First-principles data

Mg3CdZn4O8 in Pm, +2% uniaxial strain along [001], other dimensions held
functional: PBE+D4
CBM effective mass: 0.20 m_e